Computed values

[GGA-PBEsol] Σ9 (114)[1-10] symmetric tilt grain boundary in bcc Mo, pulled along its normal at 0 K with the lateral lattice held, 36-site bicrystal 4.5 Å across at its narrowest with boundaries 14 Å apart, 450 eV cutoff, strain counted from the clean bicrystal's length, tension positive: σ_nn(ε = 0%) = 0.2 GPa, σ_nn(ε = 3%) = 10.2 GPa, σ_nn(ε = 6%) = 18.5 GPa, σ_nn(ε = 9%) = 24.8 GPa, σ_nn(ε = 12%) = 29.0 GPa, σ_nn(ε = 13.5%) = 29.6 GPa
[RPBE] bcc W bicrystal with interstitial P at its Σ3 (111)[1-10] symmetric tilt boundary, one P atom per 0.17 nm² of boundary, pulled along its normal at 0 K with the lateral lattice held, 30-site bicrystal 4.5 Å across at its narrowest with boundaries 14 Å apart, strain counted from the clean bicrystal's length, tension positive (remark: not fully relaxed): σ_nn(ε = 15.75%) = 15.5 GPa, σ_nn(ε = 16.5%) = 16.3 GPa, σ_nn(ε = 18%) = 15.3 GPa
[r²SCAN] perfect crystal of fcc Cu, pulled normal to (111) at 0 K with the lateral lattice held and no shear, in its smallest cell, which allows no slip, tension positive: σ_nn(ε = 30%) = 22.5 GPa
[RPBE] Hg substituting for Al at the Σ7 (321)[-111] symmetric tilt grain boundary in fcc Al, one Hg atom per 0.30 nm² of boundary, pulled along its normal at 0 K with the lateral lattice held, 52-site bicrystal 4.9 Å across at its narrowest with boundaries 14 Å apart, strain counted from the clean bicrystal's length, tension positive (remark: not fully relaxed; a rearranged structure's, as it has already given way in part): σ_nn(ε = 24%) = 3.3 GPa
[RPBE] Σ9 (221)[1-10] symmetric tilt grain boundary in CsCl-type NiAl, pulled along its normal at 0 K with the lateral lattice held, 56-site bicrystal 4.0 Å across at its narrowest with boundaries 14 Å apart, 450 eV cutoff, strain counted from the clean bicrystal's length, tension positive (remark: a lower structure of the boundary may exist): σ_nn(ε = 18%) = 18.1 GPa, σ_nn(ε = 21%) = 18.5 GPa
[r²SCAN] the Σ7 (321)[-111] symmetric tilt grain boundary in fcc Au, pulled along its normal at 0 K with the lateral lattice held, 44-site bicrystal 5.1 Å across at its narrowest with boundaries 12 Å apart, 450 eV cutoff, strain counted from the clean bicrystal's length, tension positive: σ_nn(ε = 0%) = -0.2 GPa, σ_nn(ε = 3%) = 4.1 GPa, σ_nn(ε = 6%) = 7.2 GPa, σ_nn(ε = 9%) = 9.2 GPa, σ_nn(ε = 12%) = 9.9 GPa, σ_nn(ε = 15%) = 10.3 GPa
[GGA-PBEsol] Σ11 (113)[1-10] symmetric tilt grain boundary in fcc Ir, pulled along its normal at 0 K with the lateral lattice held, 22-site bicrystal 2.7 Å across at its narrowest with boundaries 13 Å apart, 450 eV cutoff, strain counted from the clean bicrystal's length, tension positive (remark: not fully relaxed): σ_nn(ε = 9.75%) = 27.7 GPa, σ_nn(ε = 10.5%) = 27.4 GPa, σ_nn(ε = 12%) = 21.6 GPa
[r²SCAN] Σ3 (111)[1-10] symmetric tilt grain boundary in CsCl-type IrAl, pulled along its normal at 0 K with the lateral lattice held, 32-site bicrystal 4.2 Å across at its narrowest with boundaries 14 Å apart, 450 eV cutoff, strain counted from the clean bicrystal's length, tension positive (remark: not fully relaxed): σ_nn(ε = 15.75%) = 20.3 GPa, σ_nn(ε = 16.5%) = 19.4 GPa, σ_nn(ε = 18%) = 20.2 GPa